Within rev-vdW-DF2, the (11-20) surface of YPd2ZnGa2 [P-3m1] (8.5 Å film) is found to have a workfunction of 4.35 eV.

Within DFT (r2SCAN), a (100) thin film of Sn<sub>2</sub>AgLa<sub>2</sub> (with a thickness of about 8 Å, orientation given in the ordered crystal's own axes) is found to have a workfunction of 2.86 eV.

the (110) cubic SnIrMnTi surface [F-43m] (film thickness 6.5 Å) was studied in DFT (r2SCAN) (remark: doubtful), where its workfunction equals 4.35 eV.

A (001) thin film of PtY<sub>2</sub>Si (thickness t ≈ 7 Å (ordered-cell indices), La substitution at the outermost Y sites) was studied in DFT-PBEsol, where its workfunction equals 2.08 eV.

the (110) tetragonal HgSb<sub>2</sub> surface [I4<sub>1</sub>/amd] (film thickness 10.3 Å) was studied in DFT (r2SCAN), where its workfunction equals 4.52 eV.

The (110) surface of HfNbMnCo [F-43m] (6.5 Å film) was studied in hybrid DFT (HSE06), where its workfunction equals 4.12 eV.

the (001) orthorhombic AgCa<sub>2</sub>N surface [Cmcm] (film thickness 4.9 Å) was studied in r2SCAN+D3(BJ) (remark: doubtful), where its workfunction equals 2.61 eV.

the (11-20) trigonal Nb<sub>3</sub>TiC<sub>2</sub>P<sub>2</sub> surface [P3m1] (film thickness 4.9 Å) was studied in DFT-PBEsol, where its workfunction equals 4.18 eV.

Within hybrid DFT (HSE06), the (110) tetragonal Zn<sub>2</sub>AuMg<sub>3</sub> surface [P4/mmm] (film thickness 4.7 Å) (remark: doubtful: the cells may differ in a second way, such as a distortion that only some of them made, so their differences needn't come from the stated change) is found to have a workfunction of 3.80 eV.

A (100) thin film of RhVAs (~12 Å thick) was studied in DFT-PBEsol (remark: doubtful), where its workfunction equals 4.12 eV.

Within r2SCAN+D3(BJ)-ATM, the (10-10) hexagonal Cu<sub>2</sub>Mg surface [P6<sub>3</sub>/mmc] (film thickness 12.8 Å) is found to have a workfunction of 3.81 eV.

Within DFT-PBEsol, the (110) surface of BaPt2Sb2 [C2/m] (14.3 Å film) is found to have a workfunction of 3.87 eV.

the (100) orthorhombic Ru<sub>2</sub>CaCP surface [Cmcm] (film thickness 5.7 Å) was studied in DFT (r2SCAN), where its workfunction equals 3.96 eV.

the (001) orthorhombic RhZrMg surface [Pnma] (film thickness 8.2 Å) was studied in DFT (LDA), where its workfunction equals 3.60 eV.

Within DFT (LDA), the (11-20) trigonal Al<sub>3</sub>AgNi<sub>2</sub> surface [P3m1] (film thickness 6.9 Å) is found to have a workfunction of 4.42 eV.

the (100) tetragonal CuNiZrSi<sub>2</sub> surface [I-4m2] (film thickness 3.7 Å) was studied in r2SCAN+rVV10, where its workfunction equals 4.01 eV.